Crystal; Space group; Case; Theory; Result
K3Ir4P4; I4/mmm; -; r2SCAN+rVV10; volume per atom 24 Å^3/atom
LiMg3Ga3Te8; P-4; -; derived from HSE06, and from the study of doping limits (r2SCAN, against HSE06's band edges); Fermi energy range ΔE_F between the two doping limits 0.68 eV
alpha-hafnium molybdate; -; -; r2SCAN+U; "mass density 4.66 g/cm^3; E_compound − E_competing phases -7 meV atom⁻¹"
Cs2MgZnAs2; P-4m2, tetragonal; -; HSE06 hybrid DFT; "calculated direct band gap 1.24 eV; calculated band-gap energy (incl. SOC) 1.09 eV"
CsZr6GaSi9Te2; P-4m2; -; r2SCAN+rVV10; bulk modulus K 94 GPa
Sc2Ti3C4; C2/m, monoclinic; -; r2SCAN meta-GGA; bulk modulus K 162 GPa
Cu2HfO4; I4_1/a, tetragonal; -; r2SCAN+U; "mass density 8.70 g/cm^3; E_compound − E_competing phases 41 meV atom⁻¹"
Sr7Sn(BO3)6; R-3; -; HSE06 hybrid DFT; formation enthalpy -2.8 eV atom⁻¹
V2O(BO3); Pnma, orthorhombic; -; r2SCAN meta-GGA; total magnetic moment per atom 0.0 μ_B/atom
CaSnO3; R-3; -; r2SCAN meta-GGA; formation enthalpy -2.5 eV atom⁻¹
NbNi8; I4/mmm, tetragonal; -; DFT (PBEsol); bulk modulus K 232 GPa
Cs2RuRh3Sb4; Cm, monoclinic; -; r2SCAN+rVV10; total magnetic moment per atom 0.0 μ_B/atom
AgCu2TaTe2S2; I-4m2, tetragonal; H interstitial; the study of a defect (r2SCAN, against HSE06's band edges); mid-gap defect formation energy in the most favourable chemical-potential limit 1.94 eV
Mg2Zn16P6Se9; F222; -; r2SCAN+rVV10; calculated band gap E_g 0.9 eV
K2ZnZrSeS3; Cm, monoclinic; -; r2SCAN meta-GGA; "G-modulus 22 GPa; E-modulus 57 GPa"
La5ThAlGe5; P21/m; -; DFT (PBEsol); calculated band gap E_g 0.0 eV